DFT results

[HSE06] rhombohedral LaAlO₃, vanadium incorporated on the Al sublattice, most stable geometry for each charge state (remark: rough, as the host's stress is far from linear; the supercell may bias an open shell's anisotropy; not checked against measurements): P_min (q = +1, EF at VBM), lowest principal value of the elastic dipole tensor Pij (P > 0 for expansion) = 2.9 eV, intermediate principal component of the defect elastic dipole in charge state +1, Fermi energy at the valence-band maximum, positive for a defect that expands the host = 4.2 eV, largest principal value of the elastic dipole tensor in charge state +1 with the Fermi level at the VBM (positive for lattice expansion) = 5.3 eV